r2SCAN+rVV10//rev-vdW-DF2 predicts that the decomposition of surface-bound HCOOH to surface-bound COOH and hydrogen adatom on Rh(111) (remark: not checked against measurements; the slab's lower magnetic state isn't used) has an energy of reaction with all species adsorbed separately of -0.75 eV.
r2SCAN+rVV10 gives the reaction Ru(EtCp)2 → C14H17Ru* + H* (by C-H scission; Ru(EtCp)2 = bis(ethylcyclopentadienyl)ruthenium) at a full inhibitor layer of (dimethylamino)trimethylsilane (bound by SiMe3(NMe2) → SiC5H14N* + ½ H2; 1.9 per nm²), less one molecule per cell, on bare Ru(0001) (1.57 nm² cell) (remark: not checked against measurements) a reaction energy from the separated reactants to the adsorbed products of -1.36 eV.
optB88-vdW//rev-vdW-DF2 gives the reaction of adsorbed cyclo[C(CH)CHCHCHCHCH] with adsorbed O to adsorbed cyclo[C(C)CHCHCHCHCH] and OH on Mo(110) (remark: not checked against measurements) an energy of reaction with all species adsorbed separately of 0.87 eV.
r2SCAN+rVV10//rev-vdW-DF2 gives the decomposition of surface-bound HCOOH to surface-bound HCOO and hydrogen adatom on Ir(211) (remark: not checked against measurements) an energy of reaction with all species adsorbed separately of -1.36 eV.
rev-vdW-DF2//r2SCAN+rVV10 predicts that the reaction Ru(chd)(CO)3 → RuC9H8O3* (in which its Ru-C bond parts; Ru(chd)(CO)3 = tricarbonyl(1,3-cyclohexadiene)ruthenium) on bare Pt(111) (1.07 nm² cell) (remark: not checked against measurements; its electronic state is in doubt) has a reaction energy from the separated reactants to the adsorbed products of -2.33 eV.
r2SCAN+rVV10//rev-vdW-DF2 gives CH2CHC(ads) → CHCHC(ads) + H(ads) on C54-TiSi2(131) (Si/Ti termination, a < b < c) (remark: not checked against measurements) an energy of reaction with all species adsorbed separately of 0.24 eV.
rev-vdW-DF2//r2SCAN+rVV10 gives the reaction H* + H* → H2(g) (recombinative desorption) at neighbouring atoms of two dimers in one row (Ge-H and Ge-H) on otherwise bare Ge(001)-(2×1) (periodic surface cell, 2.56 nm²) (remark: not checked against measurements) an overall reaction energy, products separated of 0.63 eV, a ΔE_rxn (adsorbed products, before desorption) of 0.57 eV and an E_des (product) of 0.06 eV.
rev-vdW-DF2//r2SCAN+rVV10 predicts that the reaction Si-H* + BuSH → Si-SBu* + H2 (BuSH = butanethiol) on alpha-cristobalite SiO2(101) with 4.9 surface Si-H sites/nm² (simulation cell cross-section 1.63 nm²) (remark: not checked against measurements) has a reaction energy from the separated reactants to the adsorbed products of -0.75 eV, a reaction energy from the separated reactants to the separated products of -0.71 eV and a byproduct desorption energy, E_des of 0.04 eV.
r2SCAN+rVV10 predicts that the etch step *CuBr + *Br → CuBr2(g) (the Cu is an adatom, and takes Br from the terrace) on Cu(111) with its terrace covered by 1.1 Br per nm² (0.88 nm^2 surface supercell) (remark: not checked against measurements) has a surface reaction energy before product desorption of -0.04 eV.
optB88-vdW//r2SCAN+rVV10 gives the reaction PhCOOH → C7H5O2* + H* (by O-H scission; PhCOOH = benzoic acid) on a-HfO2 (6.7 OH/nm²) (simulation cell cross-section 1.19 nm²) (remark: not checked against measurements; one patch of a glass that a learned potential made; other bonds change too) a reaction energy from the separated reactants to the adsorbed products of -1.55 eV.
rev-vdW-DF2 gives the reaction RuCl* + H* → Ru* + HCl* on Ru/Si-terminated CsCl-type RuSi(110) (remark: this method puts whole depositions too far uphill) an energy of reaction with all species adsorbed separately of 1.55 eV.
optB88-vdW//rev-vdW-DF2 gives CH3C(CH2)CH3 transfer from adsorbed Ru(CH3C(CH2)CH3)Cl3 to the Al-terminated RuAl(100) surface to leave adsorbed RuCl3 (remark: this method puts whole depositions too far uphill; a bond is so stretched that an adsorbate may be little more than its pieces) an energy of reaction with all species adsorbed separately of 0.68 eV.
RPBE//rev-vdW-DF2 gives CH2CHC* dissociation to CHCHC* and H* on NiSi(010) with mixed Ni/Si termination (indexed with b < a < c) (remark: not checked against measurements) an energy of reaction with all species adsorbed separately of 0.26 eV.
ωB97M-V//r2SCAN+rVV10 gives the reaction H(g) + H* → H2(g) (abstraction by a radical) at a surface Si atom at a step's edge on H-covered 4H-SiC(000-1) with bilayer steps (2.62 nm² cell) (remark: not checked against measurements) a reaction energy from separated reactants to separated products of -0.54 eV.
rev-vdW-DF2 predicts that the reaction P2* → 2 P* on Si-terminated IrSi(011) (axes b < a < c) (remark: not checked against measurements) has an energy of reaction with all species adsorbed separately of 0.57 eV.